DFT results

According to GGA-PBE, Mg2RbAsS (space group I-4m2) has a lattice constant a of 4.657 Å, a lattice constant c of 14.34 Å, a density of 2.575 g/cm³, a mean distance to the nearest neighbour of 2.607 Å and a mean distance from Rb to its 4 nearest neighbours of 3.293 Å.